First-principles data

crystal & system & method & remark & core-level C 1s binding-energy shift (relative to C bonded to 3 H and C in gaseous APTES) [eV] \\
\hline
silanol-terminated SiO2 (α-cristobalite, (101) face) with 4.9 single ≡Si–OH sites per nm² & C atom (in a molecule with no bond to the surface; bonded to 3 H and C; one of 3 alike) of intact adsorbed (3-aminopropyl)triethoxysilane, surface coverage 0.61 nm⁻² & HSE06 ΔSCF on r2SCAN+rVV10 geometries & not checked against measurements & -0.07 \\